First-principles data

When RaSrSTe [P21/m, monoclinic] (Pm-ordered, unlike-pair fraction 50%) is calculated with HSE, the energy relative to the R3m order is -2.551 meV/atom.
When Mo3WSe8 [Cm, monoclinic] is calculated with mBEEF (remark: doubtful: it includes the strain energy of another functional's geometry), the energy relative to the R3m order is 0.305 meV/atom.
When HgZnSe2 [Ima2, orthorhombic] is calculated with PET-OMat-S (machine-learned potential), the energy relative to the R3m order is -6.532 meV/atom.
When TaRuCu3Pt [Cm, monoclinic] (Cm-ordered, unlike-pair fraction 42%) is calculated with HISS (remark: doubtful: it includes the strain energy of another functional's geometry), the energy relative to the R3m order is 2.060 meV/atom.
When Cs2K2CdAsP [R-3m, rhombohedral] (R-3m-ordered, unlike-pair fraction 0%) is calculated with GGA-PBEsol, the energy relative to the R3m order is 0.014 meV/atom.